DFT results

crystal, symmetry, theory, formation energy [eV atom⁻¹]
Au₂CaSrAs₂, "P-3m1, trigonal", r2SCAN+rVV10, -1.02